Task: estimate the HSE06 result for WTaRuNi [Pmmm, No. 47].
Answer: minimum optical phonon frequency ω_min at the Γ point (imaginary modes negative) 100.8 1/cm

Q: What does SevenNet-0 (machine-learned potential) give for KZn2BO3Cl2 [R32]?
A: The V/N is 21.6 A^3/atom.